Task: estimate the PBEsol (partly with r2SCAN force constants) + T-matrix and Boltzmann transport result for O on Sb's site in zinc-blende GaSb [F-43m] (charge -1, O relaxed off the site, no free-carrier scattering, 1e20 defects/cm³) (remark: the same calculation in r2SCAN missed its lab check on dopants that give free carriers; the defect's scattering is probably a little low; from a small supercell, whose images affect the defect strongly; the host's gap nearly or wholly closes in this functional; sensitive to a small gap between the defect's levels).
Answer: lattice thermal conductivity at 200 K 12.5 W/(m K), lattice thermal conductivity at 400 K 7.93 W/(m K) and lattice thermal conductivity at 600 K 5.85 W/(m K)

Q: What does r2SCAN + T-matrix and Boltzmann transport give for Ge_{As} in zinc blende AlAs [F-43m] (q = +1, S = 2/2, without phonon–carrier scattering, n_def = 1×10²⁰ cm⁻³) (remark: this method missed its lab check on dopants that give free carriers; the defect's scattering is probably a little low; leaves out scattering by the defect's spin or reorientation; rough, as its electronic state depends on the k-points; sensitive to a small gap between the defect's levels)?
A: The lattice thermal conductivity at 200 K is 46.1 W/(m K), the lattice thermal conductivity at 400 K is 27.9 W/(m K) and the lattice thermal conductivity at 600 K is 20.6 W/(m K).